DFT results

CrTi3ZrN5 (I4mm), -2.4% (001) biaxial strain by r2SCAN+rVV10 => magnetization M 0.23 μ_B/atom
NaBaNbBiO6 (F-43m) by rSCAN => calculated VBM–CBM gap 0.00 eV